Formula; System; Method; Remark; ¹⁷O C_Q [MHz]; Electric field gradient asymmetry parameter
low-density amorphous InGaZnO4 (4.75 g/cm³); "O atom (bonded to 3 In and 1 Ga; to 2 In and 1 Ga without the defect; 3.49 Å from the defect) at interstitial H (charge +1; as a hydroxyl; nearest metals Zn at 2.4 Å, Ga at 2.5 Å, Ga at 2.6 Å, In at 2.8 Å and In at 3.0 Å)"; r²SCAN; "such values missed their lab check; a learned potential made the glass; includes a lasting rearrangement of the glass"; -3.16; 0.86